{"compound": "Cs2RbPuO5", "space_group": "No. 71", "method": "r²SCAN+U", "mean Bader atomic volume of cesium [Å3]": 34.6, "mean Bader atomic volume of rubidium [Å3]": 27.6, "mean Bader atomic volume of plutonium [Å3]": 12.9, "mean Bader atomic volume of oxygen [Å3]": 16.1}
{"compound": "CaErAgTe3", "space_group": "P21/m", "method": "r²SCAN+rVV10", "m*h,b [m₀]": 0.18, "hole effective mass perpendicular to the bc plane [m₀]": 1.1, "hole effective mass along [001] [m₀]": 2.3}
{"compound": "Ni5Pt6P", "space_group": "No. 71", "method": "r2SCAN", "cell volume per atom [Å³/atom]": 13.3}
{"compound": "dicobalt nitride", "space_group": "No. 58", "method": "r2SCAN", "plasma frequency [eV]": 0.72, "√⟨v_F²⟩ [×10⁵ m/s]": 0.95, "ρ·λ [×10⁻¹⁶ Ω m²]": 97.3, "ħω_p,min [eV]": 0.66, "maximum plasma energy ħω_p [eV]": 0.82, "product of bulk resistivity and mean free path (ρ0λ) along the optimal axis [×10⁻¹⁶ Ω m²]": 77.8}
{"compound": "BaAuZn2Ga", "space_group": "No. 44", "method": "r2SCAN", "E_f [eV per atom]": -0.42}
{"compound": "InRh2Te3", "space_group": "No. 164", "method": "r2SCAN", "plasma frequency [eV]": 2.93, "√⟨v_F²⟩ [×10⁵ m/s]": 3.47, "ρ·λ [×10⁻¹⁶ Ω m²]": 21.6, "ħω_p,min [eV]": 2.29, "maximum plasma energy ħω_p [eV]": 3.21, "product of bulk resistivity and mean free path (ρ0λ) along the optimal axis [×10⁻¹⁶ Ω m²]": 18.6}
{"compound": "MnCoPtGa", "space_group": "No. 216", "method": "r2SCAN", "real part of the dielectric constant at a wavelength of 633 nm": 11, "imaginary dielectric function ε2(633 nm)": 11}
{"compound": "Ni8Ge2As", "space_group": "No. 71", "method": "r2SCAN", "mean Bader atomic volume of nickel [Å3]": 11.0, "mean Bader atomic volume of germanium [Å3]": 12.7, "mean Bader atomic volume of arsenic [Å3]": 14.2}
{"compound": "MgWO4", "space_group": "P2/c", "method": "r2SCAN", "single-crystal elastic constant C46 [GPa]": -12.4}
{"compound": "La3NiAlS7", "space_group": "No. 173", "method": "r2SCAN", "m*_DOS (electrons) [m₀]": 6.5, "electron effective density of states (Nc) at 300 K [cm⁻³]": 4.2e+20, "ΔE to next CB (same spin) [eV]": 0.00, "hole mass [m₀]": 4.3, "hole DOS mass mdh [m₀]": 10, "valence-band effective DOS at 300 K [cm⁻³]": 8.5e+20}
{"compound": "NiCu", "space_group": "No. 129", "method": "r2SCAN", "size of the Cu NMR quadrupolar coupling CQ [MHz]": 0.482, "highest ν_NQR(Cu) [MHz]": 0.241}
{"compound": "YScIrZn", "space_group": "No. 216", "method": "r2SCAN", "total DOS at the Fermi energy calculated with SOC [per eV per atom]": 0.54, "atomization energy per atom with SOC [eV per atom]": 4.66}
{"compound": "Sc3Pd2PtIn3", "space_group": "P-62m", "method": "r2SCAN", "single-crystal elastic constant C11 [GPa]": 167, "single-crystal elastic constant C12 [GPa]": 103, "single-crystal elastic constant C13 [GPa]": 92.9, "single-crystal elastic constant C33 [GPa]": 109, "single-crystal elastic constant C44 [GPa]": 42.3}
{"compound": "LiHoW2O8", "space_group": "No. 13", "method": "r2SCAN", "remark": "4f levels left out", "bandgap pressure coefficient αP [meV/GPa]": -0.7, "calculated band-gap deformation potential dE_g/d ln V [eV]": 0.05, "calculated rate of change of the minimum vertical gap with the natural logarithm of volume [eV]": -0.04, "bulk modulus B [GPa]": 83.4}
{"compound": "La4CoZn", "space_group": "No. 216", "method": "r2SCAN", "mean Bader charge on lanthanum atoms [e]": 0.67, "mean Bader charge on cobalt atoms [e]": -1.60, "mean Bader charge on zinc atoms [e]": -1.04}
{"compound": "Sc5Fe2Ag", "space_group": "No. 140", "method": "r2SCAN", "closest Fe–Fe contact distance [Å]": 2.44, "minimum scandium–iron bond distance d_min [Å]": 2.69, "minimum scandium–silver bond distance d_min [Å]": 3.03}
{"compound": "BaAuScTe3", "space_group": "No. 11", "method": "r²SCAN+rVV10", "effective mass of conduction electrons along a direction inclined 8° to the reciprocal lattice vector a* [m₀]": 0.33, "electron effective mass along the b axis [m₀]": 0.36, "effective electron mass at 8° to the c direction [m₀]": 1.6}
{"compound": "Pd5InSe", "space_group": "No. 123", "method": "r2SCAN", "real part of the dielectric constant at a wavelength of 633 nm": -8.5, "imaginary dielectric function ε2(633 nm)": 21}
{"compound": "TlAgCoCl4", "space_group": "I-4", "method": "r²SCAN+U+rVV10", "valence-band effective DOS at 300 K [cm⁻³]": 7.4e+19, "energy offset ΔE to the next same-spin valence band [eV]": 0.20, "depth of the opposite-spin valence-band top below the VBM [eV]": 0.06}
{"compound": "TiPd2In2", "space_group": "No. 59", "method": "r2SCAN", "DOS at EF [per eV per atom]": 0.47}
{"compound": "EuThF6", "space_group": "No. 67", "method": "r2SCAN", "size of the Th NMR quadrupolar coupling CQ [MHz]": 1335, "highest ν_NQR(Th) [MHz]": 390}
{"compound": "Sr2Rh4SbAs3", "space_group": "No. 115", "method": "r2SCAN", "DOS at EF [per eV per atom]": 0.52}
{"compound": "CaMgHgPb", "space_group": "No. 216", "method": "r2SCAN", "cell volume per atom [Å³/atom]": 25.6}
{"compound": "WRhPt2", "space_group": "No. 59", "method": "r2SCAN", "shear modulus G [GPa]": 109, "Young's modulus of elasticity [GPa]": 292, "ν": 0.34, "density [g/cc]": 19, "bulk modulus B [GPa]": 307, "universal elastic anisotropy index": 0.76}
{"compound": "ScRuIn2", "space_group": "No. 63", "method": "r2SCAN", "Im ε_inter at ħω = 3 eV": 18, "Im ε_inter at ħω = 5 eV": 9.2}
{"compound": "K3CeU2Se6", "space_group": "No. 12", "method": "r²SCAN+rVV10", "saturation magnetic polarisation Js [T]": 0.22}
{"compound": "LaEuZr2O7", "space_group": "Imma", "method": "HSE06", "calculated energy gap [eV]": 2.99}
{"compound": "Sr4Mg3Ag", "space_group": "No. 123", "method": "r2SCAN", "spectral reflectance R(λ) at 450 nm [%]": 60, "spectral reflectance R(λ) at 550 nm [%]": 54, "spectral reflectance R(λ) at 633 nm [%]": 45, "spectral reflectance R(λ) at 650 nm [%]": 44}
{"compound": "LiTlPu2S4", "space_group": "No. 63", "method": "HSE06", "calculated energy gap [eV]": 1.95}
{"compound": "Na3Ca2WO6", "space_group": "No. 12", "method": "r²SCAN+U", "occupation n_5d per W atom": 3.3, "VBM-referenced center of mass of the occupied W 5d partial DOS [eV]": -5.03, "occupation n_2p per O atom": 5.2, "VBM-referenced center of mass of the occupied O 2p partial DOS [eV]": -3.76}
{"compound": "Zr2TiAuC", "space_group": "P4/mmm", "method": "r2SCAN", "DOS at EF [per eV per atom]": 0.41}
{"compound": "Cu2VBr6", "space_group": "No. 15", "method": "r²SCAN+U+rVV10", "saturation magnetic polarisation Js [T]": 0.049, "spin polarization ratio at the Fermi level [%]": 100}